Computed values

Crystal  Space group  System  Theory  Remark  In–O nearest-neighbour bond length for charge -1 [Å]  Distance of the In atom from the lattice site, charge -1 [Å]  In–O nearest-neighbour bond length for charge -2 [Å]  Distance of the In atom from the lattice site, charge -2 [Å]
Aurivillius-phase strontium bismuth tantalate  No. 36  tantalum-site indium  r2SCAN  this charge state isn't settled  2.05  0.17  2.07  0.05